Calculated properties

When cubic BaTiO3 in Pm-3m, No. 221 is calculated with GGA-PBEsol, the theoretical density is 6.189 g cm⁻³, the mean nearest-neighbour distance is 2.149 Å, the lattice parameter a is 3.970 Å and the ⟨d⟩ from the Ba site to its 8 NNs is 2.807 Å. When it is measured, the density is 6 g/cm³ (cubic perovskite) and a = 3.98 Å (E2_1 (perovskite type), listed as cubic, diffraction). We ran r²SCAN on Ti2Cu3Ga in P4/mmm and found that its theoretical density is 7.082 g cm⁻³, its mean nearest-neighbour distance is 2.608 Å, its lattice parameter a is 3.025 Å, its cell length c is 9.123 Å and its ⟨d⟩ from the Cu site to its 8 NNs is 2.625 Å. When WCoCuAl in P4mm, No. 99 is calculated with GGA-PBEsol, the theoretical density is 11.03 g cm⁻³, the mean nearest-neighbour distance is 2.458 Å, the lattice parameter a is 2.792 Å, the cell length c is 6.436 Å and the ⟨d⟩ from the W site to its 12 NNs is 2.720 Å. We ran r²SCAN on Au2Ag2In3Sn5 in Fmm2, No. 42 and found that its theoretical density is 8.663 g cm⁻³, its mean nearest-neighbour distance is 2.879 Å, its lattice parameter a is 9.397 Å, its cell parameter along the b axis is 9.412 Å, its cell length c is 13.42 Å and its mean In–neighbor distance (4 nearest neighbors) is 2.887 Å. We ran r²SCAN on Ba2SrSc in F-43m, No. 216 and found that its theoretical density is 3.572 g cm⁻³, its mean nearest-neighbour distance is 3.947 Å, its lattice parameter a is 9.115 Å and its ⟨d⟩ from the Sc site to its 8 NNs is 3.947 Å. When cubic RbMgCl3 ((110) in-plane biaxial strain of -0.5%) is calculated with r²SCAN, the theoretical density is 2.881 g cm⁻³, the mean nearest-neighbour distance is 2.701 Å, the d_min(Rb–first shell) is 3.522 Å, the largest Rb–ligand distance in the first coordination shell is 3.551 Å and the εzz (z normal to the (110) plane) is 0.326 %. Experiment gives unstrained RbMgCl3 (6H, P63/mmc) a density of 2.77 g/cm³ (single crystal). We ran r²SCAN on Al5NAs4 in Imm2, No. 44 and found that its theoretical density is 3.771 g cm⁻³, its mean nearest-neighbour distance is 2.238 Å, its lattice parameter a is 3.826 Å, its cell parameter along the b axis is 19.39 Å, its cell length c is 5.325 Å and its mean distance between the Al site and its first-shell neighbors is 2.290 Å. We ran HSE on AlInS3 in Cc and found that its theoretical density is 2.883 g cm⁻³, its mean nearest-neighbour distance is 2.276 Å, its lattice parameter a is 10.03 Å, its cell parameter along the b axis is 9.841 Å, its cell length c is 7.161 Å and its angle β between the conventional lattice vectors a and c is 129.2 deg. We ran r²SCAN on Ag2HgSiSe4 in I-42m, No. 121 and found that its theoretical density is 6.100 g cm⁻³, its mean nearest-neighbour distance is 2.433 Å, its lattice parameter a is 5.862 Å, its cell length c is 12.04 Å and its ⟨d⟩ from the Ag site to its 4 NNs is 2.639 Å. When RbAgH3 in I4/mmm, No. 139 is calculated with GGA-PBEsol, the theoretical density is 4.473 g cm⁻³, the mean nearest-neighbour distance is 1.944 Å, the lattice parameter a is 5.713 Å, the cell length c is 8.933 Å and the ⟨d⟩ from the Rb site to its 12 NNs is 2.987 Å. We ran r²SCAN on MgScZn2 in Fm-3m and found that its theoretical density is 4.756 g cm⁻³, its mean nearest-neighbour distance is 2.831 Å, its lattice parameter a is 6.537 Å and its ⟨d⟩ from the Zn site to its 8 NNs is 2.831 Å. We ran r²SCAN on YPdAgGe2 in I-4m2 and found that its theoretical density is 7.930 g cm⁻³, its mean nearest-neighbour distance is 2.624 Å, its lattice parameter a is 4.186 Å, its cell length c is 10.72 Å and its ⟨d⟩ from the Ag site to its 4 NNs is 2.563 Å.